Crystal	Space group	Case	Method	Result
copper(III) oxide	#43	(010)-oriented surface, 14.9 Å slab	r2SCAN+D3(BJ)	ionization potential (IP) 6.9 eV
Ba2SrMg	#123	-	r2SCAN	a-axis lattice constant 4.410 Å; lattice parameter c 10.76 Å; ρ 3.067 g/cm3; ⟨dNN⟩ 3.926 Å; shortest nearest-neighbor distance 3.765 Å